Calculated properties

We ran BEEF-vdW (VASP) on the O/Co(0001) system after a total O2 exposure of 3 L at T = 300 K and found that its E_ads of the last O atoms is -2.04 eV and its mean adsorption energy of oxygen is -2.32 eV.
We ran the mean of r2SCAN and BEEF-vdW on the O/Ta(110) system after a total O2 exposure of 30 L at T = 400 K (remark: a saddle wasn't confirmed) and found that its E_ads of the last O atoms is -4.08 eV and its mean adsorption energy of oxygen is -4.72 eV.
We ran r2SCAN (VASP, hop ceiling: 3, lattice side: 72) on O adsorbed on monolayer Mo on W(110) after exposure to 116 L of O2 at 400 K and found that its E_ads of the last O atoms is -3.40 eV and its mean adsorption energy of oxygen is -4.10 eV.
When the O/V(110) system after a total O2 exposure of 3 L at T = 350 K is calculated with BEEF-vdW (VASP), the E_ads of the last O atoms is -4.86 eV and the mean adsorption energy of oxygen is -4.78 eV.
We ran r2SCAN (VASP) on oxygen on a monolayer of Pt on Ru(0001), after 3 L of O2 at 400 K and found that its E_ads of the last O atoms is -0.43 eV and its mean adsorption energy of oxygen is -0.37 eV.
When the O/Mo(110) system after a total O2 exposure of 1000 L at T = 250 K is calculated with BEEF-vdW (VASP), the E_ads of the last O atoms is -3.06 eV and the mean adsorption energy of oxygen is -3.61 eV.
We ran the mean of r2SCAN and BEEF-vdW on the O/Ni(111) system after a total O2 exposure of 3 L at T = 350 K and found that its E_ads of the last O atoms is -2.38 eV and its mean adsorption energy of oxygen is -2.41 eV.
We ran the mean of r2SCAN and BEEF-vdW on the O/Ti(0001) system after a total O2 exposure of 100 L at T = 250 K (remark: a bulk oxide is more stable) and found that its E_ads of the last O atoms is -4.48 eV and its mean adsorption energy of oxygen is -5.47 eV.